Compound & Case & Method & Remark & Result \\
\hline
acid dissociation C$_3$H$_8$NO$_3$⁺ ⇌ C$_3$H$_7$NO$_3$ + H⁺ in water & ligand, in any protonation state: L-serinate & PBE0-D3(BJ)/SMD//B3LYP-D4 with no outer waters and a literature proton hydration energy & the same calculation in ωB97M-V/SMD missed its lab check; the method's mean absolute error on like measurements is 3.8 log units & pK_a at 25 °C 2.1 \\
CH$_3$NHCH on Cu(111) & - & optB88-vdW//rev-vdW-DF2 & the same calculation in rev-vdW-DF2 missed its lab check & formation energy w.r.t. CH$_4$(g) + NH$_3$(g) + H$_2$(g) 2.69 eV \\
a free-standing (101) film of 4 cation layers cut from polar orthorhombic (Pca21) HfO2 & polar axis c, with 3 H2O taken up on each face and 1 × (H⁺ taken off on the positive face and H⁺ added on the negative face) per 36 Å² cell & r²SCAN+rVV10 & not checked against measurements & mean bond length in cation plane 1 from the P+ surface 2.090 Å; mean bond length in cation plane 2 from the P+ surface 2.153 Å; mean bond length in cation plane 3 from the P+ surface 2.134 Å; mean bond length in cation plane 4 from the P+ surface 2.131 Å \\
alpha-cristobalite SiO$_2$ (101) surface, single silanol coverage 4.9 /nm² & reaction O-Hf(NEtMe)3* + MeOH → O-Hf(NEtMe)2(OMe)* + HNEtMe (co-reactant's ligand exchange; following O-H* + Hf(NEtMe)4 → O-Hf(NEtMe)3* + HNEtMe; the grafted Hf is bonded to one O and one OH of the surface), 1.63 nm² cell & transition-state theory on HSE06-D3(BJ)//r²SCAN+rVV10 & r2SCAN+rVV10 missed its lab check on barriers; a barrierless path may exist; the products lie above the transition state & log10[k(100 °C)/s⁻¹], starting from the adsorbed state 10.5; log10[k(200 °C)/s⁻¹], starting from the adsorbed state 11.0; log10[k(300 °C)/s⁻¹], starting from the adsorbed state 11.3; log10[k(400 °C)/s⁻¹], starting from the adsorbed state 11.6 \\